## monoclinic RbAuSeS₂ (100) surface in #15, slab thickness = 12.1 Å
r2SCAN meta-GGA results
mean distance to the nearest neighbour: 2.466 Å
distance between the film's outermost nuclei: 11.36 Å
shortest distance between two atoms: 2.213 Å

## tetragonal ordered Mg₀.₄Zn₀.₆Se (100) surface in #119, slab thickness = 8.1 Å
r2SCAN meta-GGA results
surface energy: 0.5 J/m2

## Rb8K4AsP3 in Imm2
MACE-MPA-0 (machine-learned potential) results
volume: 40 Å³/atom

## orthorhombic CsClF₂ in #58, neutral Cl monovacancy, 32-atom supercell
r2SCAN meta-GGA results
mean outward shift of the defect site's first shell of neighbours: 0.644 Å
largest shift of a host atom: 0.645 Å

## BaAgAl3 in I4mm, neutral Al vacancy (4-fold site), 25-atom cell
r²SCAN+SOC results
density of states within about 0.4 eV of the Fermi level: 0.391 states/eV per atom

## hexagonal Cr-Ru compound CrRu₃ (0001) surface in #194, slab thickness = 8.4 Å
MGGAC results
work function: 4.8 eV

## AlB2-type MgB2 in P6/mmm, Ta substituting for Mg, 1 in 18
HSE06 hybrid DFT results
remark: doubtful: it includes the strain energy of another functional's geometry
substitution energy: -2.4 eV

## cubic Ca₃Ru₄Ge₄ (calcium ruthenium germanide) in #217, Ga substitutional on Ge, on 1 of 12 sublattice sites
BEEF-vdW results
density of states within about 0.4 eV of the Fermi level: 0.547 states/eV per atom

## orthorhombic Sc₂Hf₂BiAs (scandium hafnium bismuth arsenide) in #74
HSE06 hybrid DFT results
density of states within about 0.4 eV of the Fermi level: 0.565 states/eV per atom

## tetragonal Ag-Cu compound Ag₇Cu₃ in #123
MACE-MPA-0 (machine-learned potential) results
remark: without LO-TO splitting
highest zone-center phonon: 202 cm-1

## orthorhombic Ti-Co compound TiCo (100) surface in #62, slab thickness = 10.4 Å
HSE06 hybrid DFT results
work function: 3.4 eV

## monoclinic Mg-Pd-Ag compound Mg₂Pd₅Ag₅ in #12
DFT (PBEsol) results
volume: 16 Å³/atom

## tetragonal Zr-Ni-Al-Ga compound Zr₈Ni₂AlGa in #89
MACE-MPA-0 (machine-learned potential) results
volume: 20 Å³/atom

## triclinic InGa₆Sb₇ (indium gallium antimonide) in #1, neutral Ga monovacancy (site 4 of 6), 28-atom supercell
r2SCAN meta-GGA results
calculated widest gap near the Fermi level: 0.273 eV
calculated gap between filled and empty levels: 0.000 eV

## tetragonal LaCo₄B₄ (lanthanum cobalt boride) in #86, (001) surface, slab thickness = 3.8 Å
MS-PBEl results
density of states within about 0.2 eV of the Fermi level: 0.691 states/eV per atom

## tetragonal ordered Ge₀.₅Si₀.₅O₂ (001) surface in #113, slab thickness = 11.2 Å
revTPSS results
ionization potential: 6.3 eV

## monoclinic Ti₃Ni₄Si₄ (titanium nickel silicide) in #12, Mn substitutional on Ti (6-fold site), on 1 of 9 sublattice sites
DFT (PBEsol) results
remark: doubtful: the moment doesn't fit the electron count, so bands are partly filled on this k-mesh
net spin moment of the cell: 3.218 μB
largest spin moment on one atom: 3.063 μB

## La2Ga2Sn in P4/mbm, neutral Ga vacancy, 30-atom cell
HSE03 results
density of states within about 0.4 eV of the Fermi level: 0.521 states/eV per atom

## monoclinic Ba-Zn-In compound BaZnIn in #12, neutral native Zn interstitial, 24-atom cell, chemical potentials of the pure elements
PET-MAD-S 1.6 (machine-learned potential) results
formation energy: 0.9 eV

## monoclinic YInGeS₄ in #4, Zr substitutional on Y, on 1 of 4 sublattice sites
rMS-RPBEl results
remark: doubtful: it includes the strain energy of another functional's geometry
substitution energy: 2.2 eV

## CoPt2Ge4 in C2/m, (110) surface, 9.5 Å film
SevenNet-l3i5 (machine-learned potential) results
surface energy: 0.8 J/m2

## hexagonal Ti₆AuAs₂ (titanium gold arsenide) in #189, (101̄0) surface, slab thickness = 18.2 Å
HISS results
density of states within about 0.2 eV of the Fermi level: 0.586 states/eV per atom

## calcite-type FeBO₃, neutral native O interstitial, 40-atom supercell
mTASK results
net spin moment of the cell: 0.000 μB
largest spin moment on one atom: 4.318 μB

## orthorhombic Y-Ni-Sn compound Y₅Ni₂Sn in #69, neutral Y monovacancy (14-fold site), 32-atom cell, chemical potentials of the pure elements
HSE06 hybrid DFT results
remark: doubtful: it includes the strain energy of another functional's geometry
formation energy: 1.1 eV

## tetragonal Nb-Ru-Ni-Al compound NbRu₅NiAl₅ in #119, neutral Al monovacancy (site 2 of 3), 24-atom supercell
MS0 results
density of states within about 0.4 eV of the Fermi level: 0.544 states/eV per atom

## hexagonal VSe₂ (vanadium selenide) in #187, nanosheet, 1-layer
r²SCAN+D3(BJ) results
electron affinity: 5.2 eV

## wurtzite MgTe, Sr substitutional on Mg, on 1 of 24 sublattice sites
DFT-LDA results
remark: doubtful: it includes the strain energy of another functional's geometry
substitution energy: -0.9 eV

## Ta2NbMo5 in I4/mmm, (100) surface, 6.7 Å film
HSE06 hybrid DFT results
calculated band gap: 0.0 eV

## tetragonal Rb₂CdF₂Cl₂ (100) surface in #139, slab thickness = 11.4 Å
HSE06 hybrid DFT results
calculated band gap: 5.0 eV

## orthorhombic TiCuB (titanium copper boride) in #63
HSE06 hybrid DFT results
density of states within about 0.4 eV of the Fermi level: 0.235 states/eV per atom

## orthorhombic Hf-Co-Zn compound Hf₂Co₂Zn in #71
HSE12 results
density of states within about 0.2 eV of the Fermi level: 0.481 states/eV per atom

## monoclinic AgSb (silver antimonide) in #11
HSEsol results
density of states within about 0.4 eV of the Fermi level: 0.361 states/eV per atom